Compound & Symmetry & Method & Spectral extent of optical hyperbolicity [eV] & Average interband dielectric loss factor ε″ over the 800–2500 nm band \\
\hline
HfZr6Nb & Amm2, No. 38 & r2SCAN & 0.00 & 59 \\
YSc2Zr2 & P4/mbm, No. 127 & r2SCAN & 0.00 & 32 \\
BaPtAgSn2 & P4/nmm & r2SCAN & 0.00 & 26 \\
Mg2Rh2In & Immm, No. 71 & r2SCAN & 0.00 & 32 \\
YScB4 & Immm, No. 71 & r2SCAN & 0.00 & 2.2 \\
Hf6InGa & P4/mmm, No. 123 & r2SCAN & 0.00 & 49 \\
Bi3In3S8 & R-3m, No. 166 & r2SCAN+rVV10 & 0.00 & 3.5 \\
La4PdZn3 & P4/mmm, No. 123 & r2SCAN & 0.00 & 39 \\
AuNb2Te4 & P3m1, No. 156 & r2SCAN+rVV10 & 0.00 & 4.1 \\
LaPd6Ga4 & P-6m2, No. 187 & r2SCAN & 0.00 & 40 \\
Sc2Pd4GaSi & Amm2, No. 38 & r2SCAN & 0.00 & 31 \\
NiPdGa & P4/nmm, No. 129 & r2SCAN & 0.00 & 23 \\
Ni3Ge2 & Pnma, No. 62 & r2SCAN & 0.00 & 43 \\
Mg4AuSn2 & Cmmm & r2SCAN & 0.00 & 50 \\
Cu6ZnSn & P-6m2, No. 187 & r2SCAN & 0.00 & 40 \\
Ni6IrZn5 & Immm, No. 71 & r2SCAN & 0.00 & 58 \\